According to r2SCAN+rVV10, KTlZnCl4 [No. 11] has an energy above hull of 4 meV/atom, a cohesive energy of 3.10 eV/atom, a density of 3.88 g/cm³ and a formation energy with spin-orbit coupling of -1.619 eV/atom.

According to r2SCAN+rVV10, RbKZn2Sb2 [No. 164] has an energy above hull of 0.0 meV/atom, a cohesive energy of 2.28 eV/atom, a density of 4.36 g/cm³ and a formation energy with spin-orbit coupling of -0.496 eV/atom.